Within DFT (PBEsol), Pd substituting for Ru in orthorhombic CaRu2Ga3 (Cmcm) (1/8 substitution) is found to have a ΔE_sub of -0.97 eV.
Within GW (G0W0@r2SCAN), a neutral P-on-Al antisite defect (site 4 of 4) in monoclinic In2Al4P5Sb (Cm) (36-atom simulation cell) is found to have a theoretical widest DOS gap near the Fermi level EF of 0.690 eV and a theoretical energy gap between occupied and unoccupied states of 0.690 eV.
A neutral native Ca interstitial in orthorhombic Ca2IrO4 (Cmmm) (28-atom supercell, referenced to the pure elements) was studied in vdW-DF2 (remark: doubtful: it includes the strain energy of another functional's geometry), where its E_f equals -4.41 eV.
a (010)-oriented monoclinic Ag2MnCr2S6 surface (C2/m) (5.1 Å thick layer) was studied in HSE06 hybrid DFT (remark: doubtful), where its ionization potential (IP) equals 5.65 eV.
orthorhombic Nb4VRu3 (Cmmm) was studied in DFT (PBEsol), where its V/N equals 15.3 Å3/atom.
Within rev-vdW-DF2, Au substituting for Rh in L12 VRh3 (1/24 substitution) (remark: doubtful: it includes the strain energy of another functional's geometry) is found to have a ΔE_sub of 0.70 eV.
Au substituting for Al (site 4 of 4) in monoclinic Mo3Al8 (C2/m) (1/24 substitution) was studied in optB88-vdW (remark: doubtful: it includes the strain energy of another functional's geometry), where its ΔE_sub equals 1.52 eV.
Within r2SCAN meta-GGA, Mg substituting for Bi in trigonal SrBi2O6 (P-31m) (1/6 substitution) is found to have a theoretical widest DOS gap near the Fermi level EF of 1.039 eV and a theoretical energy gap between occupied and unoccupied states of 1.039 eV. When undoped SrBi2O6 (P-31m) is measured, the optical gap is 2.0 eV (diffuse reflectance).
Within DFT (PBEsol), a (11-20)-oriented trigonal Zr2Pd3NiAl2 surface (P3m1) (4.2 Å thick layer) is found to have an electron work function of 4.44 eV.
Within HSE06 hybrid DFT, a neutral vacancy on the Pd sublattice in L12 YPd3 (Pm-3m) (Pd-rich case, periodic cell with 32 atoms) (remark: doubtful: it includes the strain energy of another functional's geometry) is found to have an E_f of 1.84 eV.
a (111)-oriented cubic Sr2Ca6Ir surface (Fm-3m) (19.5 Å thick layer) was studied in optB88-vdW, where its electron work function equals 1.54 eV.
Within optB88-vdW, trigonal SnPt4Se10 (P-3m1) is found to have a DOS near EF (about ±0.4 eV) of 0.202 states/eV per atom.
Within DFT (PBEsol), the (001) surface of ZrBi (P213) (11.5 Å film) is found to have a DOS near EF (about ±0.4 eV) of 0.672 states/eV per atom.
Within HSE06 hybrid DFT, Cs2AgAuCl2Br4 (I4/mmm) is found to have a me* of 0.53 m_e.
Within PET-MAD-S 1.6 (machine-learned potential), YSc5Rh3Pd3 (Imm2) is found to have a modulus of rigidity (Hill average) of 39.30 GPa, an E_Hill of 105.8 GPa, a max. Γ phonon freq. (computed cell) of 255.1 1/cm, an enthalpy of mixing ΔH_mix from the Fm-3m end members Sc2RhPd and Y2RhPd of 16.12 meV atom⁻¹, a Poisson's ratio (Voigt–Reuss–Hill average) of 0.346 and a polycrystalline P-wave velocity of 4.777 km/s.
a (11-20)-oriented trigonal InAl2P2Sb surface (P3m1) (6.1 Å thick layer) was studied in r2SCAN meta-GGA, where its ionization potential (IP) equals 5.18 eV.
P substituting for Se (next to 1 Nb and 2 Ti) in a sheet of Nb2TiSe6 (1/18 substitution) was studied in DFT (PBEsol), where its DOS near EF (about ±0.4 eV) equals 0.489 states/eV per atom.
Within HSE06 hybrid DFT, a (10-10)-oriented trigonal La3Bi2Se surface (P-3m1) (3.9 Å thick layer) is found to have a theoretical energy gap of 0.00 eV.
monoclinic Ru3Pd2Ni3Ge8 (Pm) was studied in r2SCAN meta-GGA, where its DOS near EF (about ±0.4 eV) equals 0.287 states/eV per atom.
Within r2SCAN meta-GGA, a 2D slab of tetragonal FeWO4Cl (P4/nmm) (N = 2 layers) (remark: not the ground state) is found to have an ionization potential (IP) of 8.45 eV.
Within OFR2, triclinic Mn5Fe (P1) is found to have a DOS near EF (about ±0.4 eV) of 1.316 states/eV per atom.
hexagonal Fe6CSi2 (P-62m) was studied in r2SCAN meta-GGA, where its DOS near EF (about ±0.4 eV) equals 0.433 states/eV per atom, its spin polarisation near the Fermi level equals -58.47 % and its maximum atom-resolved spin moment equals 2.428 Bohr magnetons.
Within WC, monoclinic ordered CuSn0.75Si0.25P2 (C2) (remark: doubtful: it includes the strain energy of another functional's geometry) is found to have an E_form of 0.01 eV/atom.
Sr substituting for K (18-fold site) in orthorhombic K2PdO2 (Cmc21) (1/12 substitution) was studied in DFT (PBEsol), where its M_tot per cell equals 1 Bohr magnetons and its maximum atom-resolved spin moment equals 0.210 Bohr magnetons.
Within SevenNet-0 (machine-learned potential), a (0001)-oriented hexagonal Au3Cu3Ga surface (P63/m) (9.0 Å thick layer) is found to have a specific surface energy of 0.74 J m⁻².
Within HSE06 hybrid DFT, TiV3 (Cmcm) is found to have a theoretical energy gap of 0.00 eV.
A neutral Zn vacancy (site 2 of 3) in ZnO (R3m) (24-atom cell) was studied in DSH, where its theoretical energy gap between occupied and unoccupied states equals 1.550 eV, its M_tot per cell equals 2 Bohr magnetons and its maximum atom-resolved spin moment equals 0.647 Bohr magnetons.
Rb6Ag3Cr3Se2Cl16 (P1) (middle pair) was studied in HSE06 hybrid DFT, where its maximum atom-resolved spin moment equals 2.972 Bohr magnetons.
Within r2SCAN meta-GGA, tetragonal HfGeO4 (hafnium germanate) (I41/amd) is found to have a theoretical energy gap of 4.96 eV.
orthorhombic Ba2SrCl6 (Immm) was studied in DFT (PBEsol) (remark: doubtful), where its directional harmonic mean hole mass ⟨1/mh*⟩⁻¹ equals 1.149 m_e.
Within DFT (PBEsol), a (010)-oriented film of Mn2GeO4 (manganese orthogermanate) (thickness ≈ 14 Å) (remark: not the ground state) is found to have a unit cell dimension a of 2.949 Å, a unit cell dimension b of 5.237 Å, a mean nearest-neighbour distance of 1.946 Å and a vertical height h between the lowest and highest atoms of 12.59 Å.
Within DFT (PBEsol), tetragonal Ac4Cu4O4SeS3 (I4mm) is found to have a directional harmonic mean hole mass ⟨1/mh*⟩⁻¹ of 0.630 m_e.